Calculated properties

Crystal & Symmetry & Functional & Result \\
\hline
In$_3$AsP$_2$ & Cc & r2SCAN & mass per unit volume 5.00 g cm⁻³; energy relative to competing phases 3 meV per atom; energy of cohesion 3.19 eV/atom \\
LuNi2B2C & I4/mmm & r2SCAN & mass per unit volume 8.67 g cm⁻³; energy relative to competing phases -19 meV per atom; energy of cohesion 6.16 eV/atom; density of states at the Fermi energy 0.54 per eV per atom \\
Ni$_3$MgO$_6$ & P$\bar{1}$ & r2SCAN & mass per unit volume 4.85 g cm⁻³; energy relative to competing phases 34 meV per atom; energy of cohesion 4.66 eV/atom \\
ErCsTe$_2$ & P6$_3$/mmc & r2SCAN+rVV10 & mass per unit volume 6.05 g cm⁻³; energy relative to competing phases -83 meV per atom \\